defect complex of an oxygen vacancy and an added nitrogen atom near the a-SiO2/a-InGaZnO4 heterointerface (0.8 Å into the amorphous InGaZnO4 from interface 1) was studied in r²SCAN (remark: one site in one model; the glass itself may hold the carrier; includes a wider rearrangement of the stack; an unsure charge correction; the same calculation in HSE06 missed its lab check), where its thermodynamic charge-state transition energy (+5/0) measured from the valence band top of amorphous InGaZnO4 equals 1.30 eV and its thermodynamic charge-state transition energy (+5/-1) measured from the valence band top of amorphous InGaZnO4 equals 1.31 eV.